formula; system; method; Lu 6s contribution to the hole orbital after ionisation without geometry relaxation [%]; Lu 5d contribution to the hole orbital after ionisation without geometry relaxation [%]; fraction of the vertically ionized orbital outside the occupied free-atom shells [%]; RMS radius of the vertically ionized orbital [angstrom]
gaseous Lu(OH)2; name: dihydroxolutetium; ωB97M-V//ωB97X-D3(BJ); 74; 8; 15; 2.0